Calculated properties

| formula | space group | system | method | remark | result |
|---|---|---|---|---|---|
| GaN(0001) with three NH2 and one NH3 per four outermost Ga atoms, one on each | - | O atom (in CHO2, which has no bond to the surface; bonded to C; accepting 2 H bonds from N; one of 2 alike) of reacted HCOOH (split into CHO2 (with no bond to the surface) and H (on N)), coverage 0.95 per nm² | r²SCAN+rVV10 | the slab has an unscreened polarization field; other products may be lower | bond length d(O-C) 1.24 Å; length of the shortest hydrogen bond accepted from N (H to acceptor) 1.99 Å; height along the surface normal, measured from the adsorbate-free slab's topmost heavy atom 2.3 Å |
| fluorinated (001) surface of monoclinic HfO2 with a bridging F coverage of 7.6 nm⁻² | - | O atom (bonded to C, and to Hf of the surface) of intact adsorbed acetic acid, coverage 0.95 per nm² | r²SCAN+rVV10 | one of several forms of this termination; the surface is metastable, as it has a lower form | bond length d(O-C) 1.25 Å; oxygen–hafnium bond distance to the surface 2.18 Å; height along the surface normal, measured from the adsorbate-free slab's topmost heavy atom 0.9 Å |
| C | Fd-3m | O on C's site next to Sn on C's site, charge -2, C1 but nearly Cs symmetry | HSE06 at r²SCAN's lattice | - | O-C bond distance at the defect site 1.258 Å |
| pristine copper (100) substrate | - | O atom (in CO; bonded to C) of reacted Mo(CO)6 (split into C5MoO5 (on Cu) and CO (on Cu)), coverage 0.99 per nm² | r²SCAN+rVV10 | other products may be lower | bond length d(O-C) 1.19 Å; height along the surface normal, measured from the adsorbate-free slab's topmost heavy atom 2.4 Å |